Computed values

r²SCAN run on YCuOSe in P4/nmm finished: electron effective mass = 0.33 m_e
r2SCAN+rVV10 run on Cs2Sn2O3 in Pnma finished: electron effective mass = 1.85 m_e
r2SCAN+rVV10 run on Ba2AsBr in R-3m finished: electron effective mass = 0.45 m_e
r2SCAN+rVV10 run on BaMgSi in Pnma finished: electron effective mass = 0.58 m_e